Computed values

Formula	System	Method	Remark	Result
germanium vacancy close to the interface between SiO2 and Si0.75Ge0.25(110) strained to the Si lattice constant	4.6 Å into the Si0.75Ge0.25 from interface 2, at a site bonded to 4 Si, Fermi level at the VBM of Si0.75Ge0.25, against Ge	r2SCAN	one site in one model; a nearby site is lower; a lower state of another sort isn't counted; includes a wider rearrangement of the stack; the carrier is trapped on other atoms nearby; its rebonding leaves an atom further out short of a bond; not checked against measurements	formation energy, charge state -1 5.18 eV
adsorbed MoO on the Si-terminated (110) surface of Mo3Si at a preadsorbed Si coverage of 14.8 atoms nm⁻²	1.35 nm² cell	rev-vdW-DF2	this method missed its lab check on clean surfaces; the surface itself rearranges; an adsorbed state may be short-lived; the layer has a lower arrangement that the search missed	formation energy w.r.t. Mo(s) + H2O(g) + H2(g) -0.37 eV; ΔE_ads relative to the clean surface (positive = weaker adsorption) -0.28 eV
oxygen vacancy near the interface of (0001)-oriented GaN with Al2SiO5	3.0 Å into the amorphous Al2SiO5 from interface 1, the Ga face, (0001), of GaN against Al2SiO5, at a site bonded to 1 Al + 1 Si, Fermi level at the VBM of GaN, against O2 molecules	HISS	one site in one model; includes a wider rearrangement of the stack; not converged with the cell's size; a lower structure may be missing; not checked against measurements	formation energy, charge state +2 0.76 eV
gallium on the silicon site near the interface of Si3N4 on polar-face GaN	0.8 Å into the amorphous Si3N4 from interface 2, the N face, (000-1), of GaN against Si3N4, at a site bonded to 4 N, Fermi level at the VBM of GaN, against α-Ga and Si	HISS	one site in one model; a hybrid's energy for a metal is a doubtful reference; not checked against measurements	formation energy, charge state 0 3.52 eV; formation energy, charge state -1 4.71 eV
Si vacancy near the interface of nitrided SiO2 on Si(110)	2.7 Å into the Si from interface 1, at a site bonded to 4 Si, Fermi level at the VBM of Si, against Si	r2SCAN	one site in one model; not checked against measurements	formation energy, charge state -1 3.97 eV
interstitial O near the interface of HfO2/SiO2 on Si(001)	2.0 Å into the amorphous SiO2 from interface 2, the first interface of SiO2 with HfO2, bonded to 1 Hf + 1 Si at charge -2, Fermi level at the VBM of Si, against O2 molecules	r2SCAN	one site in one model; not checked against measurements	formation energy, charge state -2 -2.70 eV
near-interface O vacancy in a-SiO2/β-Ga2O3(-201)	4.2 Å into the amorphous SiO2 from interface 2, at a site bonded to 2 Si, Fermi level at the VBM of β-Ga2O3, against O2 molecules	HSE06	one site in one model; not checked against measurements	formation energy, charge state +2 -0.50 eV; formation energy, charge state +1 2.65 eV; formation energy, charge state 0 6.00 eV
CH2(ads) on Ru(0001) at a preadsorbed TMM coverage of 2.9 nm⁻²	1.02 nm² cell, tmm: trimethylenemethane	rev-vdW-DF2	this method missed its lab check on clean surfaces	formation energy w.r.t. CH4(g) + H2(g) 0.81 eV; ΔE_ads relative to the clean surface (positive = weaker adsorption) 0.40 eV